Computed values

We ran GGA-PBEsol on the band of the Si-H stretch of SiH2 bonded to C and Cl (2 modes per cell) at the reacting site after the step SiH2Cl2(g) → SiH2Cl* + Cl* (at the two atoms of one dimer (bare Si and bare C)) on Si(001)-(2×1) surface terminated with hydrogen except at the reaction site (cell area 2.4 nm²) (remark: the product may have lower forms) and found that its harmonic band position averaged over modes with intensities as weights is 2095 1/cm. We ran rev-vdW-DF2 on the band of the rock of CH3 bonded to Si (the highest in wavenumber of 4 such; one mode per cell) at the reacting site after the step O-H* + SiMe3Cl → O-SiMe2Cl* + CH4 on α-cristobalite SiO2(101) slab bearing 4.9 single silanols (≡Si-OH) per square nanometer of surface (cell area 1.6 nm²) (remark: such values missed their lab check in r2SCAN+rVV10; the product may have lower forms) and found that its vibrational frequency in the harmonic approximation is 849 1/cm. When the band of the antisymmetric Si-H stretch of SiH3 bonded to Si (one mode per cell) at the reacting site after the step SiH4(g) → SiH3* + H* (at an atom of a step's edge and the lower terrace's nearest (bare Si and bare C); with very narrow terraces) on otherwise H-covered 4H-SiC(000-1) with bilayer steps (cell area 2.6 nm²) is calculated with rev-vdW-DF2 (remark: the product may have lower forms), the vibrational frequency in the harmonic approximation is 2130 1/cm. We ran GGA-PBEsol on the band of the rock of CH3 bonded to Si (2 modes per cell) at the reacting site after the step N-H* + SiMe2(NMe2)2 → N-SiMe(NMe2)2* + CH4 on β-Si3N4(0001) with surface densities of 6.0 nm⁻² for NH2 and 6.0 nm⁻² for NH (cell area 1.5 nm²) (remark: such values missed their lab check in r2SCAN+rVV10; the product may have lower forms) and found that its harmonic band position averaged over modes with intensities as weights is 789 1/cm. When the band of the bend of OH bonded to Al (mixed with the Al-O stretch of OH bonded to Al; the higher in wavenumber of 2 such; 2 modes per cell) on OH-terminated amorphous Al2O3 (7.2 OH nm⁻²) (cell area 1.1 nm²) is calculated with GGA-PBEsol (remark: such values missed their lab check in r2SCAN+rVV10; one small patch, and a learned potential made the glass), the harmonic band position averaged over modes with intensities as weights is 731 1/cm. When Si on Hf's site next to interstitial N in monoclinic HfO2 in P21/c (charge +2, C1 symmetry, local vibrational mode: the 2nd highest of 4, an asymmetric O-N-O stretch) is calculated with PBEsol at r2SCAN's lattice (remark: its lab check passed, but had no case like this), the vibrational frequency in the harmonic approximation is 1158 1/cm. When Al on Si's site next to interstitial H in HfSiO4 in I41/amd (charge 0, C1 symmetry, local vibrational mode: the 4th highest of 4, mostly of atoms other than the defect's H, in a phonon gap) is calculated with r²SCAN (remark: its lab check passed, but had no case like this; may lie within the host's longitudinal optical band), the vibrational frequency in the harmonic approximation is 716 1/cm and the wavenumber ν̃ in the harmonic approximation for ²H on the defect's H site is 707 1/cm. When the band of the antisymmetric O-H stretch of hydrogen-bonded OH2 bonded to Zn (4 modes per cell) on hydroxylated wurtzite ZnO(10-10) surface with 3.0 terminal OH, 3.0 bridging OH and 3.0 adsorbed H2O per nm² (cell area 1.3 nm²) is calculated with r2SCAN+rVV10 (remark: such values missed their lab check in r2SCAN+rVV10), the harmonic band position averaged over modes with intensities as weights is 2974 1/cm and the harmonic wavenumber with deuterium substituted for hydrogen is 2177 1/cm.